DD-r2SCANH with spin-orbit coupling gives triclinic NaCdGeAs2 (#2) an excess of the least direct gap over the band gap by DD-r2SCANH of 0.14 eV.
BEEF-vdW predicts that monoclinic MgVSi2O6 (#15) has a density of 3.30 g/cm³ and an energy above competing phases of 59 meV/atom.
r²SCAN gives Mg3Pd3Zn2 (R3m) a density of 7.02 g/cm³, an energy above competing phases of 53 meV/atom, a cohesive energy of 3.08 eV/atom and a states at Fermi level of 0.35 per eV per atom.
r2SCAN+U predicts that NiTiO3 (R3c) has a bulk modulus of 198 GPa.
r2SCAN+rVV10 gives the (001) facet of orthorhombic FeCd11As24 (#21) a work function of 4.78 eV.
r²SCAN gives ThMgIn2 (P4/mmm) a net moment of 0.00 μB per atom.
As measured, FeP2 (Pnnm) has a band gap of 0.37 eV. DD-r2SCANH gives marcasite-type iron diphosphide (#58) a calculated band gap of 1.10 eV.
r²SCAN predicts that the (131) facet of orthorhombic Pr2GeAs (#63) has a surface energy of 0.92 J/m².
r2SCAN (on a learned potential's structures, which DFT didn't relax again where its forces were small, with any size correction from that potential's own relaxations) gives pseudobrookite Sc2TiO5 (ion: H, by: interstitial, directions: 1) a migration barrier for interstitial H along the easiest path of 0.497 eV.
r²SCAN predicts that monoclinic aluminum tantalate (AlTaO4) (#12) has a mean surface energy of the equilibrium shape of 1.01 J/m², a share of the equilibrium shape on its main form of face of 33 %, a flatness of the equilibrium shape of 1.09, an elongation of the equilibrium shape of 1.04, a sphericity of the equilibrium shape of 0.85 and a formation energy of a 5 nm particle of -3.097 eV per atom.
r²SCAN predicts that the (010) facet of monoclinic Cu7AuGa8O16 (#12) has a surface energy of 1.09 J/m².
r²SCAN predicts that the (100) facet of cubic ordered Ga0.25Al0.75P (#215) has an adsorption energy of NH3 by r2SCAN of -1.39 eV.
r2SCAN+rVV10 gives monoclinic ordered CuInTe1.5S0.5 (#5) a calculated band gap of 0.42 eV.
r2SCAN+U gives triclinic BaV8O21 (#2) a density of 3.67 g/cm³ and an energy above competing phases of 8 meV/atom.
LDA gives the (33-1) facet of monoclinic HfZr2O (#15) a surface energy of 2.18 J/m².
r2SCAN+rVV10 gives monoclinic SrRuSi2 (#11) a calculated band gap of 0.00 eV.